- AlSc (Pm-3m, no. 221), He bound to the Sc vacancy, He adjacent to 8 Al and 6 Sc: r²SCAN minimum He-Al distance 2.72 Å, minimum He-Sc distance 3.45 Å, off-centre distance of helium from the closest ideal scandium site (vacated) 0.00 Å